Simulation summary

formula; space group; case; method; remark; result
niobium arsenide (NbAs); No. 109; free-standing 1.65 nm diameter [100] nanowire, wire stoichiometry Nb21As21, 42 atoms in the 1D unit cell; PBEsol on rescaled r2SCAN geometries; "partly reconstructed from the ideal cut; its moments gain little, and may vanish with more k-points"; "max. site magnetic moment 0.34 Bohr magnetons; min. on-site moment μ_min (negative if antiparallel to μ_max) -0.04 Bohr magnetons; net magnetic moment per 42-atom cell (sum of atomic moments) 0.42 Bohr magnetons"
osmium monosilicide (OsSi); No. 221; free-standing 0.57 nm diameter [100] nanowire, wire stoichiometry Os3Si3, 6 atoms in the 1D unit cell; r²SCAN; "magnetic here, unlike the bulk, perhaps spuriously; functionals differ widely on its moments; its moments gain little, and may vanish with more k-points"; "max. site magnetic moment 0.29 Bohr magnetons; min. on-site moment μ_min (negative if antiparallel to μ_max) -0.01 Bohr magnetons; net magnetic moment per 6-atom cell (sum of atomic moments) 0.38 Bohr magnetons"
aluminum arsenide (AlAs); No. 216; cleavage on the (111) plane, split across an interplanar gap of 2.46 Å, exposing aluminum on one face and arsenic on the opposite face; r²SCAN; -; "largest local moment μ_max for a cleavage gap opened by 1.9 Å without relaxation 0.26 Bohr magnetons; largest local moment μ_max for a cleavage gap opened by 2.6 Å without relaxation 0.31 Bohr magnetons; largest local moment μ_max for a cleavage gap opened by 3.6 Å without relaxation 0.32 Bohr magnetons"
tantalum mononitride (TaN); No. 187; cleavage on the (01-12) plane, WC-type, cleaved between atomic layers 0.42 Å apart to give N- and Ta-terminated surfaces; r²SCAN; r2SCAN probably overstates the clean faces' magnetism; "largest local moment μ_max for a cleavage gap opened by 1.4 Å without relaxation 0.36 Bohr magnetons; largest local moment μ_max for a cleavage gap opened by 1.9 Å without relaxation 0.51 Bohr magnetons; largest local moment μ_max for a cleavage gap opened by 2.6 Å without relaxation 0.45 Bohr magnetons; largest local moment μ_max for a cleavage gap opened by 3.6 Å without relaxation 0.47 Bohr magnetons; largest magnetic moment on any atom after complete rigid separation 0.50 Bohr magnetons"
Si; Fd-3m; cleavage through a sheet of Ge on Si sites in the (111) plane, 7.8 Ge per nm² or 1 per primitive cell of the plane, neutral cell, cut between atomic planes 2.36 Å apart; r²SCAN; -; "largest local moment μ_max for a cleavage gap opened by 1.4 Å without relaxation 0.13 Bohr magnetons; largest local moment μ_max for a cleavage gap opened by 2.2 Å without relaxation 0.29 Bohr magnetons; largest magnetic moment on any atom after complete rigid separation 0.31 Bohr magnetons"
OsAl; Pm-3m; free-standing 0.83 nm diameter [100] nanowire, 12 atoms per repeat, as Al6Os6; PBEsol on rescaled r2SCAN geometries; "functionals differ widely on its moments; its moments gain little, and may vanish with more k-points"; max. site magnetic moment 0.00 Bohr magnetons
rhodium silicide (RhSi); No. 62; free-standing 1.06 nm diameter [010] nanowire, wire stoichiometry Rh10Si10, 20 atoms in the 1D unit cell; RPBE on rescaled r2SCAN geometries; functionals differ widely on its moments; max. site magnetic moment 0.00 Bohr magnetons
cobalt monosilicide (CoSi); No. 198; free-standing 0.62 nm thick (110) film, N = 12 layers, Si-terminated both sides, cleaved 0.58 Å above the next mixed Co/Si layer, Cl coverage 3.7 nm⁻² (ordered, top face only); PBEsol on rescaled r2SCAN geometries; functionals differ widely on its moments; "max. site magnetic moment 0.28 Bohr magnetons; min. on-site moment μ_min (negative if antiparallel to μ_max) 0.00 Bohr magnetons; net magnetic moment per 17-atom cell (sum of atomic moments) 0.64 Bohr magnetons"